WC run on V3S4 (P63/m), +1.6% uniaxial strain along [11-20] finished: density of states within about 0.4 eV of the Fermi level = 0.593 states/eV per atom
DFT-PBE run on TiTa2Nb2N5 (C2/m), +2% biaxial strain in the (010) plane finished: density of states within about 0.2 eV of the Fermi level = 0.358 states/eV per atom
PET-MAD-S 1.6+D3(BJ) (machine-learned potential) run on ordered In0.25Ga0.75Te (#156) (remark: without LO-TO splitting) finished: highest zone-center phonon frequency = 291 cm-1
DFT-PBEsol run on α-aluminum fluoride, sheared by +2.25% between the [1-100] and [11-20] axes finished: static dielectric constant = 4.8; vs observed: unstrained AlF3 (R-3c): static permittivity 6
DFT (LDA) run on Y2ScInN4 (#8) finished: calculated smallest direct gap = 1.258 eV
DFT (LDA) run on Mg6S2Se3Te (#156) finished: mean electron effective mass = 0.21 m_e
DFT-PBEsol run on TiIrO4 (Cmmm), +1% uniaxial strain along [001] finished: longest distance from Ir to its first shell of neighbours = 1.981 Å, mean transverse strain = -0.345 %
DFT-PBE run on LaNi5In (#194) finished: largest spin moment on one atom = 0.240 μB